orthorhombic Cs2TlAs3P4 in Pnma, orthorhombic / r²SCAN+rVV10 / rigidity modulus 7 GPa / elastic modulus 18 GPa
monoclinic Sr2InIrO6 in C2/m, monoclinic / DFT (r2SCAN) / rigidity modulus 54 GPa / elastic modulus 145 GPa
monoclinic RaPbF6 in P2_1/c, monoclinic / DFT (r2SCAN) / rigidity modulus 17 GPa / elastic modulus 46 GPa
LiTi2N3 in Immm / DFT (r2SCAN) / rigidity modulus 151.9 GPa / elastic modulus 370 GPa
trigonal Co2AlSi2 in P-3m1, trigonal / DFT (r2SCAN) / rigidity modulus 113 GPa / elastic modulus 285 GPa
tetragonal Al4SnSb2Te in I-4, tetragonal / r²SCAN+rVV10 / rigidity modulus 29 GPa / elastic modulus 74 GPa
orthorhombic chromium(II) chloride (CrCl2) in Pnnm, orthorhombic / DFT (r2SCAN) / rigidity modulus 13 GPa / elastic modulus 31 GPa
tetragonal HfTaN in P4/nmm, tetragonal / DFT (r2SCAN) / rigidity modulus 124 GPa / elastic modulus 317 GPa
tetragonal ZnGa2SiN4 in I-42m, tetragonal / r²SCAN+rVV10 / rigidity modulus 119 GPa / elastic modulus 301 GPa
rhombohedral CaHf(BO3)2 in R-3, rhombohedral / DFT (r2SCAN) / rigidity modulus 62 GPa / elastic modulus 159 GPa
hexagonal cadmium sulphide / r²SCAN+rVV10 / rigidity modulus 16 GPa / elastic modulus 44 GPa [lab value: shear modulus 15 GPa (hexagonal, 293 K, polycrystal average from single-crystal data), Young's modulus 42 GPa (hexagonal, polycrystal, 293 K)]
hexagonal aluminum diboride (AlB2) in P6/mmm, hexagonal / DFT (PBEsol) / rigidity modulus 124 GPa / elastic modulus 305 GPa [lab value: Young's modulus 412 GPa]